DFT results

La$_{2}$AlSi$_{2}$ in Immm, No. 71
functional: PET-OMAD-S (machine-learned potential)
volume: 22.5 Å^3/atom

MnFe$_{3}$Co$_{2}$Ni$_{2}$ in C222, No. 21
functional: PBEsol
remark: doubtful
volume: 10.6 Å^3/atom

manganese diantimonide in I4/mcm, No. 140
functional: PBEsol
volume: 19.7 Å^3/atom

YZr$_{2}$Rh in P4mm, No. 99
functional: SCAN
theoretical band gap E$_{g}$: 0.00 eV

Pb4 S1 Se1 Te2 in R-3m
functional: PBEsol
theoretical minimum direct band gap: 0.424 eV

YSc$_{2}$AlO$_{6}$ in R3, No. 146
functional: HSE06
theoretical band gap E$_{g}$: 6.12 eV

BeHg$_{2}$O$_{3}$ in Imm2, No. 44
functional: HSE06
theoretical band gap E$_{g}$: 0.49 eV

GeSi$_{5}$ in Imm2, No. 44, at p = 6 GPa
functional: HSE06
theoretical band gap E$_{g}$: 1.02 eV

SnZnTe$_{2}$ in P3m1, No. 156
functional: r²SCAN
remark: doubtful: it includes the strain energy of another functional's geometry
formation energy: -0.30 eV/atom

potassium fluoroselenite in P2$_{1}$/m, No. 11
functional: PBEsol
lattice constant a: 4.463 Å
cell parameter along the b axis: 6.043 Å
unit-cell parameter c: 7.136 Å
volumetric mass density: 3.067 g/cm³
nearest-neighbor distance averaged over all atoms: 1.937 Å
β angle of the conventional unit cell: 108.0 degrees

RbNaLiSb in R3m, No. 160
functional: PET-OMat-S (machine-learned potential)
shear modulus (VRH average): 7.51 GPa
polycrystalline Young's modulus (Hill): 18.73 GPa
elastic constant C$_{11}$: 36.46 GPa
elastic constant C$_{12}$: 7.81 GPa
elastic constant C$_{13}$: 2.69 GPa
elastic constant C$_{33}$: 18.78 GPa

Cu$_{2}$SiSe$_{3}$ in Imm2, No. 44, at p = 0.5 GPa
functional: PET-OMat-S (machine-learned potential)
remark: without LO-TO splitting
top zone-centre optical mode: 409 1/cm